DFT results

* HfTi2NbN4 in #25, neutral niobium vacancy (VNb), supercell of 32 atoms: DFT-PBEsol density of states within about 0.4 eV of the Fermi level 0.375 states/eV per atom
* Ta2NbN3 in #190, hafnium at the tantalum position (HfTa) (6-fold site), 1 out of 12: DFT-r2SCAN density of states within about 0.4 eV of the Fermi level 0.091 states/eV per atom
* chromium mononitride in #139, sulfur at the nitrogen position (SN), 1 out of 16: r2SCAN+rVV10 density of states within about 0.4 eV of the Fermi level 0.149 states/eV per atom, spin polarisation near the Fermi level 6.63 %, net spin moment of the cell 0.523 μB, largest spin moment on one atom 2.317 μB
* Sn3PbGe4Si4 in #1: DFT-PBE density of states within about 0.4 eV of the Fermi level 0.167 states/eV per atom
* Ga4P2NAs in #6: revPBE+D3 density of states within about 0.4 eV of the Fermi level 0.025 states/eV per atom
* hexagonal niobium disilicide: DFT (LDA) density of states within about 0.4 eV of the Fermi level 0.325 states/eV per atom
* CSi3 in #160, neutral silicon vacancy (VSi) (next to 3 C), supercell of 28 atoms: MS2 density of states within about 0.4 eV of the Fermi level 0.142 states/eV per atom
* Mn2NiAuSb2 in #160, neutral gold on the nickel site (AuNi), supercell of 24 atoms: DFT (LDA) density of states within about 0.4 eV of the Fermi level 0.416 states/eV per atom, spin polarisation near the Fermi level -16.27 %, net spin moment of the cell 35.21 μB, largest spin moment on one atom 4.082 μB
* NbWSe4 in #187, scandium at the tungsten position (ScW), 1 out of 4: LAK (remark: doubtful) density of states within about 0.4 eV of the Fermi level 0.590 states/eV per atom
* LiGdAg2 in #123: LAK density of states within about 0.4 eV of the Fermi level 0.483 states/eV per atom, spin polarisation near the Fermi level 23.16 %, largest spin moment on one atom 7.069 μB
* C14 TiFe2, molybdenum at the iron position (MoFe) (site 2 of 2), doped with 12.5% molybdenum: DFT-PBE (remark: doubtful: the average over energy may be far from the value at the Fermi level itself, and can even change the other way) density of states within about 0.4 eV of the Fermi level 1.149 states/eV per atom
* Si3C2Ge in #4, neutral germanium vacancy (VGe), supercell of 24 atoms: DFT-PBEsol density of states within about 0.4 eV of the Fermi level 0.152 states/eV per atom
* Al2Cu in Cmcm, neutral Al vacancy (next to 6 Al and 6 Cu), 36-atom cell: DFT-r2SCAN density of states within about 0.4 eV of the Fermi level 0.326 states/eV per atom
* HfZrTiN3 in #156: WC density of states within about 0.4 eV of the Fermi level 0.338 states/eV per atom
* WV6N7 in #148, neutral nitrogen vacancy (Vac_N) (next to 6 V), supercell of 28 atoms: DFT-r2SCAN density of states within about 0.4 eV of the Fermi level 0.424 states/eV per atom
* Hf4Ti3N7 in R-3m: r2SCAN+D3(BJ)-ATM density of states within about 0.4 eV of the Fermi level 0.343 states/eV per atom
* hexagonal palladium silicide: DFT-r2SCAN density of states within about 0.4 eV of the Fermi level 0.195 states/eV per atom
* Ru2Pt in #71, nickel at the ruthenium position (NiRu), 1 out of 18: DFT-r2SCAN density of states within about 0.4 eV of the Fermi level 0.908 states/eV per atom
* Ni4TiSi3 in #146: DFT-PBEsol density of states within about 0.4 eV of the Fermi level 0.592 states/eV per atom
* indium(III) arsenide in #166, tin at the indium position (SnIn), 25% Sn doping, +0.8% biaxial strain in the (111) plane: DFT (LDA) density of states within about 0.4 eV of the Fermi level 0.475 states/eV per atom
* MgY2Ge2 in #127, silicon at the germanium position (SiGe), doped with 25% silicon: DFT (LDA) density of states within about 0.4 eV of the Fermi level 0.326 states/eV per atom
* Ta4CN2 in #139, oxygen at the nitrogen position (ON), doped with 10% oxygen: DFT-r2SCAN density of states within about 0.4 eV of the Fermi level 0.388 states/eV per atom
* Li4RhH4 in #87, neutral hydrogen vacancy (VH), supercell of 36 atoms: AM05 density of states within about 0.4 eV of the Fermi level 0.140 states/eV per atom
* TiRhCu2Al8 in #89, neutral oxygen interstitial defect (O_i), supercell of 24 atoms: DFT-PBEsol density of states within about 0.4 eV of the Fermi level 0.422 states/eV per atom
* SrCuSb in #194, sulfur at the antimony position (SSb), 1 out of 8: DFT-PBEsol (remark: doubtful) density of states within about 0.4 eV of the Fermi level 0.263 states/eV per atom
* TaWS2Se2 in #156, nitrogen at the sulfur position (NS) (next to 3 Ta), 1 out of 8: PBE+D3(BJ) (remark: doubtful) density of states within about 0.4 eV of the Fermi level 0.340 states/eV per atom
* HfCoGa in #189: DFT-PBEsol density of states within about 0.4 eV of the Fermi level 0.672 states/eV per atom
* CoPtAl2 in #123: DFT-PBEsol density of states within about 0.4 eV of the Fermi level 0.436 states/eV per atom, spin polarisation near the Fermi level 5.13 %, largest spin moment on one atom 0.700 μB
* Cu2MnNiAs2 in #11: revTPSS density of states within about 0.4 eV of the Fermi level 0.464 states/eV per atom, spin polarisation near the Fermi level 12.08 %, largest spin moment on one atom 3.615 μB
* TaNb2N3 in #187, oxygen at the nitrogen position (ON) (next to 6 Nb), doped with 3.7% oxygen: DFT-PBEsol density of states within about 0.4 eV of the Fermi level 0.081 states/eV per atom
* TaZrCu in I4mm, neutral Zr-on-Cu antisite, 27-atom cell: DFT-PBEsol density of states within about 0.4 eV of the Fermi level 0.915 states/eV per atom
* Ti4Ga3Al in Pmmm: DFT-PBEsol density of states within about 0.4 eV of the Fermi level 0.762 states/eV per atom